r²SCAN run on Ca₃Fe₃Si₂SbO₁₄ in No. 150, neutral Si antisite on the Fe site, 46 atoms/cell (remark: not the ground state) finished: theoretical largest Eg near the Fermi energy = 1.689 eV, theoretical ε(lowest unoccupied) − ε(highest occupied) = 0.000 eV
MEAM (force field) run on V₂Ni₁₃ (0 1 0) in No. 2, 11.4 Å slab finished: surface energy = 2.31 J/m2
MACE-MPA-0 (machine-learned potential) run on CuAg₃Cd₂Ge₂S₂Te₆ in No. 1 finished: cell volume per atom = 29.8 Å³ per atom
LDA run on CuP₂ in No. 14, neutral P self-interstitial, 24 atoms/cell finished: theoretical ε(lowest unoccupied) − ε(highest occupied) = 0.000 eV
HSE06 run on Sr₄Zn₃Ga in No. 25, neutral Sr monovacancy (next to 2 Ga and 5 Zn), 32 atoms/cell finished: average DOS within approximately ±0.4 eV of the Fermi level = 0.653 states/eV per atom
HISS run on Co₂Zn₂Ga in No. 127 finished: theoretical band gap Eg = 0.00 eV
MACE-MPA-0+D3(BJ) (machine-learned potential) run on LaZr₂NbO₈ in No. 5, neutral Zr monovacancy (8-fold site), 24-atom cell, μi = μi(pure element) finished: energy of formation = 13.79 eV
PBEsol run on K₂BaPtO₄ in No. 119, Sb-for-Pt substitution, 1 out of 4 finished: average DOS within approximately ±0.4 eV of the Fermi level = 0.709 states/eV per atom
HSEsol run on Ca₂CdAs₂ (0 1 0) in No. 36, 16.2 Å slab finished: conduction band minimum below the vacuum level = 2.44 eV
r²SCAN run on Mo₃Ge₄Si₂ in No. 12, neutral Ge monovacancy (next to 3 Ge, 5 Mo and 2 Si), 27 atoms/cell finished: average DOS within approximately ±0.4 eV of the Fermi level = 0.394 states/eV per atom
PBEsol run on MnFePt₂Ni₄ in No. 12, Al-for-Fe substitution, 1 out of 4 (remark: doubtful: it relaxed to a cell whose proportions differ from the given one's by over 8%) finished: substitution energy = -1.79 eV
PBEsol+DMFT run on V₄Fe₅Ga in No. 123 finished: maximum long-time d-shell magnetic moment in the paramagnetic phase = 0.944 μB, highest instantaneous on-site magnetic moment of the d electrons = 1.941 μB, mass enhancement factor = 2.027
r²SCAN run on Sc2Ag2Cr3WO16 in P-4m2 finished: cell volume per atom = 12.8 Å³ per atom
optB86b-vdW run on K₂NaZnF₆ in No. 87, Cd-for-Zn substitution, 1 out of 4 finished: average DOS within approximately ±0.4 eV of the Fermi level = 0.600 states/eV per atom
PET-MAD-S 1.6 (machine-learned potential) run on Ba₃Sr in No. 12 finished: heat of formation = 0.02 eV per atom
HISS+SOC run on La₂NiAgZn in No. 11 finished: average DOS within approximately ±0.2 eV of the Fermi level = 0.639 states/eV per atom
LDA run on Sb₄Te₂S in No. 166 finished: theoretical ε(lowest unoccupied) − ε(highest occupied) = 0.000 eV
r2SCAN+rVV10 run on Cd₃ZnS₂Te₂ in No. 25, neutral Te antisite on the Cd site (next to 4 S), 32 atoms/cell finished: cell spin magnetic moment = 2 μB, highest spin moment of any atom = 0.696 μB
r²SCAN run on Ta₄Ru (1 1 0) in No. 87, 15.3 Å slab finished: workfunction = 4.04 eV
PET-OMat-S (machine-learned potential) run on BaMg₂SbBi in No. 156, Sn-for-Sb substitution, 1 out of 9 finished: substitution energy = 1.12 eV
HSE03 run on Nb₆Mo₅Ge in No. 71 finished: theoretical band gap Eg = 0.00 eV
HSE06 run on CoGa₂Al₆ (0 0 1) in No. 71, 18.7 Å slab finished: theoretical band gap Eg = 0.00 eV
LDA run on V4Co3Os in Im-3m finished: magnetocrystalline anisotropy energy (MAE, easy axis positive) = 0.000 meV atom⁻¹, magnetocrystalline anisotropy energy per unit volume (positive values favor an easy axis) = 0.000 MJ/m³, orbital moment m_orb of the most strongly magnetic element = 0.042 μB, mixing enthalpy with respect to Pm3̄m VCo and Pm3̄m VOs = -12.44 meV atom⁻¹, ν (Hill average) = 0.377, polycrystalline P-wave velocity = 5.962 km s⁻¹
TM run on Sc₃Ru₂Ir in No. 123, neutral Ru monovacancy, 24-atom cell, μi = μi(pure element) (remark: doubtful: it includes the strain energy of another functional's geometry) finished: energy of formation = 1.16 eV
r²SCAN run on MgGaAlSe2TeS in P1 finished: heat of formation = -0.98 eV per atom
HSE06 run on L12 Pd₃Sn in No. 221, Au-for-Pd substitution, 1 out of 24 (remark: doubtful: it includes the strain energy of another functional's geometry) finished: substitution energy = 0.53 eV
r²SCAN run on InGa₆P₂As₅ in No. 8, neutral Ga monovacancy (site 6 of 6), 42-atom cell, μi = μi(pure element) (remark: doubtful) finished: energy of formation = 3.76 eV
r²SCAN run on InGa₂Al₃Sb₂P₄ in No. 1 finished: mean bond length at the P site for 4-fold coordination = 2.426 angstrom
r²SCAN run on Ag₂CO₃ in No. 174, Al-for-C substitution (site 1 of 3), 1 out of 6 (remark: doubtful) finished: substitution energy = -1.50 eV
HSEsol run on FeNb2O6 in C2/m, (010) surface, 3.7 Å film finished: theoretical band gap Eg = 2.39 eV; vs expt.: bulk FeNb2O6 (columbite, Pbcn): optical gap = 2.08 eV (Fe2+ to Nb5+ charge-transfer transition)
r²SCAN run on GeTe, neutral Ge vacancy in a sheet, 32-atom cell, Te-rich finished: energy of formation = 1.51 eV
HSE06 run on MgPt₂Al in No. 123 finished: theoretical band gap Eg = 0.00 eV